Calculations on a surface Ru atom (bonded to 9 Ru, and to F of the adsorbate; 1.2 Å below the adsorbate-free surface's top heavy atom) beside intact adsorbed SiMe3F on Ru(0001) with a quarter monolayer of atomic oxygen adsorbed at hcp hollows in a (2×2) arrangement (coverage 0.99 per nm²) with r2SCAN+rVV10 yield a length of the shortest ruthenium–ruthenium bond of 2.56 Å, a largest bonded Ru–Ru distance of 2.71 Å and a Ru–F bond length to the adsorbate of 2.27 Å.